PBEsol ΔSCF on r2SCAN geometries gives Sn on As's site in zinc-blende GaAs [F-43m] (charge -1, atom: Sn with 4 Ga at 2.53 to 2.54 Å, part of the defect) (remark: such values missed their lab check, which had only other elements; one k-point can split like atoms by about 0.3 eV) a ΔE_B(Sn 3d) relative to Sn_Ga (q = +1) of -2.20 eV.
HSE06 ΔSCF on r2SCAN geometries predicts that a vacancy on the oxygen sublattice complexed with substitutional fluorine on the oxygen site (V(O)–F(O)) in tetragonal rutile SnO2 (charge +1, atom: Sn with 4 O at 2.04 to 2.11 Å and 1 F at 2.27 Å, 1.9 Å from the defect) (remark: such values missed their lab check, which had only other elements) has a binding-energy shift of the Sn 3d photoemission peak from its position in the defect-free material of 0.08 eV.
PBEsol ΔSCF on r2SCAN geometries predicts that Sn on Si's site next to interstitial H in diamond cubic Si [Fd-3m] (charge +1, atom: Sn with 1 H at 1.85 Å and 3 Si at 2.50 to 2.52 Å, part of the defect) (remark: such values missed their lab check, which had only other elements; one k-point can split like atoms by about 0.3 eV) has a ΔE_B(Sn 3d) relative to Sn_Si (q = 0) of 0.92 eV.
HSE06 ΔSCF on r2SCAN geometries predicts that substitutional tin on the silicon site complexed with substitutional arsenic on the silicon site (Sn(Si)–As(Si)) in quartz (SiO2) [P3_221] (charge +1, atom: Sn with 4 O at 1.89 to 2.00 Å, part of the defect) (remark: such values missed their lab check, which had only other elements) has a ΔE_B(Sn 3d) relative to Sn_Si (q = 0) of 1.17 eV.